When a 5-atom Mg cluster on the hydroxylated m-HfO₂ (-111) surface, with terminal and bridging OH coverages of 2.3 and 2.3 nm⁻² (lowest total energy among the structures sampled, no cluster-surface reaction) is calculated with r2SCAN+rVV10 (remark: this method missed its lab check; may include a change of the surface itself), the adatom detachment energy (one atom, final state an isolated adatom) is 0.20 eV.

When a supported Sn_5 cluster on W(110) with a half-monolayer (2×1) adlayer of O in 3-fold hollows (lowest total energy among the structures sampled, no cluster-surface reaction) is calculated with DFT-PBEsol (remark: the same calculation in r2SCAN+rVV10 missed its lab check; a larger cell may hold a lower, longer shape; the flat form isn't level), the adatom detachment energy (one atom, final state an isolated adatom) is 0.14 eV.